Simulation summary

Compound & Symmetry & Case & Theory & Result \\
\hline
Zr$_4$InGa & P4/mcc & - & r2SCAN & average imaginary part of the interband relative permittivity (800–2500 nm) 31 \\
FeRuS$_2$ & P-4m2 & - & r²SCAN+rVV10 & abs. cross section per particle volume (small sphere in water, 400–700 nm) 14 μm²/μm³; abs. cross section per particle volume (small sphere in water, 700–1350 nm) 4.7 μm²/μm³ \\
Mg$_2$Ir$_2$AgZn$_5$ & P4/mbm & 193Ir Mössbauer spectrum & r2SCAN & isomer shift at Ir nuclei with respect to a metallic Ir absorber 0.12 mm/s \\
BaAgScS$_3$ & Pnma & - & r2SCAN & density of states effective mass for electrons 1.5 m_0; 300 K effective density of conduction-band states N$_C$ 4.6e+19 cm^-3; energy of the next conduction band above the lowest one 0.00 eV; effective hole mass 0.90 m_0; density-of-states mass m$_d$* for holes 1.1 m_0; valence-band effective DOS at 300 K 2.9e+19 cm^-3 \\
Ta$_3$Pt$_4$ & I4/mmm & - & r2SCAN & average imaginary part of the interband relative permittivity (800–2500 nm) 26 \\
TaNi$_2$Cu & I4/mmm & - & r2SCAN & R at λ = 450 nm 50 %; R at λ = 550 nm 55 %; R at λ = 633 nm 57 %; R at λ = 650 nm 55 % \\
MnB2I8 & C2/m & - & r²SCAN+U+rVV10 & electron m* at 20° relative to [101] 1.0 m_0; electron mass parallel to the b-axis 1.2 m_0; electron m* at 15° relative to [10−1] 1.8 m_0 \\
BaCaPt$_2$Sn$_2$ & P-3m1 & - & r2SCAN & real part of the dielectric function at 633 nm 3.1; optical dielectric constant (imaginary part, 633 nm) 7.8 \\
NiGeO$_3$ & Pmma & - & r²SCAN+U & mean atomic volume 11.1 Å³ per atom \\
CsLiSO$_3$·2H$_2$O & Cm & - & HSE06 & calculated minimum direct energy gap 6.39 eV; calculated SOC-corrected band gap 5.90 eV \\
NaBa$_4$B$_{10}$O$_{18}$ClF$_2$ & P2$_1$/c & - & HSE06 & calculated band gap 6.69 eV \\
Sc$_2$Pd$_9$Au & P4/mmm & - & r2SCAN & R at λ = 450 nm 61 %; R at λ = 550 nm 58 %; R at λ = 633 nm 48 %; R at λ = 650 nm 47 % \\